With rev-vdW-DF2, we obtain for MoO2F2 adsorbed on Mo(110) a ΔZPE of adsorption of 0 eV, a Bader charge on the adsorbate (net) of -1.96 e, a work-function difference between the surface with and without the adsorbate, one adsorbate per 1.12 nm² of 0.65 eV and an upper end of the adsorbate's harmonic vibrational spectrum of 614 1/cm.